Calculated properties

Within a mean-field microkinetic model on r²SCAN+rVV10//rev-vdW-DF2 (worse than guessing on published processes), thermal atomic layer deposition of platinum on Pt(111) from platinum acetylacetonate (Pt(acac)2) and CH3OH (doses: 10 Pa for 2 s then 100 Pa for 10 s, with 5 s purges, acac: acetylacetonate) (remark: this model missed its lab check; the model has no sink for the precursor's carbon, so any that stays limits growth; unlimited, CVD-like growth from an endless supply of gas, with solid C favoured) is found to have a net Pt growth per cycle (400 °C) of 0.38 atoms/nm².